Computed values

formula; case; theory; remark; ΔE_seg for the most stable segregation site, bulk Cu substitutional reference (negative = attractive) [eV]
Mo at the Σ27 (115) symmetric tilt grain boundary (tilt axis [1-10]) in fcc Cu; one solute atom per 1.00 nm²; RPBE; the same calculation in r2SCAN missed its lab check; -0.30